Calculated properties

Within r²SCAN+rVV10, Ti3Hg4B4 (P-3m1, trigonal) is found to have a volume of 13.9 Å³/atom.

Ca7BeMn8Te8O48(0 1 1) (P1, triclinic) was studied in r²SCAN+U (remark: may be polar), where its surface energy equals 1.17 J/m2.

K2Ba2ZrTiTa2O12 (R-3m, rhombohedral) was studied in DD-RSH-CAM with spin-orbit coupling, where its theoretical excess of the least direct gap over the band gap by DD-RSH-CAM equals 0.00 eV.

Within r²SCAN+U, Li2ZnFe2(AsO3)2(OH)2 (C2/m) is found to have a largest atomic moment of 3.40 μB, a magnetisation of 0.00 T and a lead of parallel spins over the best other order of -10.6 meV per magnetic atom.

CaPbFeGaO5 (P212121, orthorhombic) was studied in r²SCAN+U, where its shear modulus equals 56 GPa and its Young's modulus equals 144 GPa.

HfTaCN (P63mc, hexagonal) was studied in r²SCAN, where its volume equals 11.4 Å³/atom.

BaLaMgWO5N (P1) was studied in r²SCAN, where its volume equals 13.1 Å³/atom.

Within r²SCAN, LiZn2AlS4 (Pc, monoclinic) is found to have a shear modulus of 29 GPa and a Young's modulus of 76 GPa.

Tl3In3SiS8 (Cc) was studied in r²SCAN+rVV10, where its net magnetic moment equals 0.00 μB/atom.

Cu2ZnSiTe3S (Cm) was studied in r²SCAN, where its net magnetic moment equals 0.00 μB/atom.

Within r²SCAN, BaPtSi (Cmce) is found to have a bulk modulus of 71 GPa.

AcSi (Cmcm, orthorhombic) was studied in r²SCAN, where its largest atomic moment equals 0.14 μB, its magnetisation equals 0.00 T, its size of the spin polarisation at Fermi level equals 0.00 % and its lead of parallel spins over the best other order equals -35 meV per magnetic atom.

Within r²SCAN, Y3Cu4Si4 (Pmmn, orthorhombic) is found to have a net magnetic moment of 0.00 μB/atom.

Within r²SCAN, LiTa(BO3)2 (R-3, rhombohedral) is found to have a bulk modulus of 70 GPa.

ScTe3 (P21/m) was studied in r²SCAN+D4, where its volume equals 30.2 Å³/atom.

Within r²SCAN+rVV10, La4Pd2I3 (P-3m1, trigonal) is found to have a surface energy of the lowest termination of the easiest face of 0.11 J/m² and a work function of the lowest termination of the easiest face of 4.42 eV.

Within r²SCAN+rVV10, Lu6PtI10 (P-1) is found to have a volume of 35.6 Å³/atom.

Within r²SCAN+rVV10, Hf10PdZn3Pb2 (Amm2) is found to have a mean surface energy of the equilibrium shape of 0.69 J/m², a share of the equilibrium shape on its main form of face of 76 %, a flatness of the equilibrium shape of 5.86, an elongation of the equilibrium shape of 1, a sphericity of the equilibrium shape of 0.57 and a formation energy of a 5 nm particle of -0.030 eV per atom.

Within r²SCAN, SrIr2BeB (C2/c, monoclinic) is found to have a shear modulus of 51 GPa and a Young's modulus of 136 GPa.

Ga33O47 (Pm, monoclinic) was studied in r²SCAN, where its bulk modulus equals 155 GPa.

normal spinel MgAl2O4 was studied in HSE06, where its theoretical least direct gap equals 7.19 eV.

La3TaN4 (C2/m, monoclinic) was studied in PBEsol, where its bulk modulus equals 154 GPa.

FeVSi22O48 (P1, triclinic) was studied in r²SCAN, where its density equals 2.67 g/cm³ and its cohesive energy equals 6.38 eV/atom.

As measured, Ga2(SeO4)3 (phase not stated) has a formation enthalpy of -1908.4 kJ/mol, or -1.1635 eV/atom (single crystal, 298 K, solution calorimetry). Ga2(SeO4)3 (R-3, rhombohedral) was studied in HSE06, where its formation energy equals -0.96 eV/atom.